Calculated properties

Task: estimate the HSE06 on r2SCAN geometries result for an O atom (bonded to 3 In and 1 Zn; 3.91 Å from the defect) at interstitial H (charge -1; as H on metal; nearest metals Ga at 1.6 Å, Zn at 1.8 Å, Zn at 2.9 Å, Zn at 3.2 Å and Zn at 3.3 Å) in amorphous InGaZnO4 (remark: such values missed their lab check; a learned potential made the glass; the structure isn't a minimum in HSE06; usually not the lowest form at this charge).
Answer: electric quadrupole coupling constant C_Q of the O-17 nucleus 3.50 MHz

Task: estimate the LAK on r2SCAN geometries result for an O atom (bonded to 2 In and 1 Ga; 2.96 Å from the defect) at interstitial H (charge -1; as H on metal; nearest metals In at 1.8 Å, In at 2.1 Å, Zn at 2.2 Å, Zn at 2.8 Å and Ga at 3.0 Å) in a-InGaZnO (In:Ga:Zn = 4:1:1) (remark: such values missed their lab check; a learned potential made the glass; the structure isn't a minimum in HSE06; usually not the lowest form at this charge).
Answer: electric quadrupole coupling constant C_Q of the O-17 nucleus 4.68 MHz

Q: What does r²SCAN give for an O atom (bonded to 2 In and 1 Ga; 3.79 Å from the defect) at an O vacancy holding one H (charge -1; as H on metal; the missing O was bonded to 1 Ga and 2 Zn; nearest metals Zn at 1.6 Å, Ga at 1.6 Å, Zn at 2.2 Å, Zn at 2.6 Å and In at 3.3 Å) in a-InGaZnO (In:Ga:Zn = 2:1:1) (remark: such values missed their lab check; a learned potential made the glass; the structure isn't a minimum in HSE06; it may ionize in a larger cell; metals trap two of the electrons, and in HSE06 such forms are almost never as stable as charge +1)?
A: The electric quadrupole coupling constant C_Q of the O-17 nucleus is 4.98 MHz and the asymmetry parameter η of the electric field gradient tensor is 0.69.

Q: What does LAK on r2SCAN geometries give for an O atom (bonded to 2 Ga and 1 Zn at 1.84 to 1.95 Å) in amorphous Ga-Zn mixed oxide with a molar Ga-to-Zn ratio of 2:1 (defect-free, quenched sample 2) (remark: such values missed their lab check; a learned potential made the glass)?
A: The electric quadrupole coupling constant C_Q of the O-17 nucleus is 4.20 MHz.

Task: estimate the r²SCAN result for an O atom (bonded to 1 Ga and 3 Zn; 3.24 Å from the defect) at an O vacancy (charge 0; the missing O was bonded to 2 Ga and 1 Zn; nearest metals Ga at 1.4 Å, Zn at 1.8 Å, Ga at 2.1 Å, Ga at 3.3 Å and Zn at 3.3 Å) in amorphous Ga-Zn mixed oxide with a molar Ga-to-Zn ratio of 1:1 (remark: such values missed their lab check; a learned potential made the glass).
Answer: electric quadrupole coupling constant C_Q of the O-17 nucleus -3.47 MHz and asymmetry parameter η of the electric field gradient tensor 0.72

Task: estimate the HSE06 on r2SCAN geometries result for an O atom (bonded to 4 In at 2.09 to 2.31 Å) (the higher in coupling of 2 such) in amorphous In-Ga mixed oxide with a molar In-to-Ga ratio of 3:1 (defect-free, quenched sample 1) (remark: such values missed their lab check; a learned potential made the glass; the sign means little, as η is near 1).
Answer: electric quadrupole coupling constant C_Q of the O-17 nucleus 2.36 MHz

Task: estimate the r²SCAN result for an O atom (bonded to 3 In and 1 Zn; 3.62 Å from the defect) at interstitial H (charge +1; as a hydroxyl; nearest metals Zn at 2.4 Å, In at 2.7 Å, In at 2.9 Å, In at 2.9 Å and In at 2.9 Å) in amorphous In-Ga-Zn oxide (In:Ga:Zn = 5:1:3) (remark: such values missed their lab check; a learned potential made the glass; includes a lasting rearrangement of the glass).
Answer: electric quadrupole coupling constant C_Q of the O-17 nucleus 2.81 MHz and asymmetry parameter η of the electric field gradient tensor 0.63

Q: What does HSE06 on r2SCAN geometries give for an O atom (bonded to 3 In at 2.05 to 2.09 Å) in amorphous In2O3 (defect-free, quenched sample 1) (remark: such values missed their lab check; a learned potential made the glass)?
A: The electric quadrupole coupling constant C_Q of the O-17 nucleus is 5.48 MHz.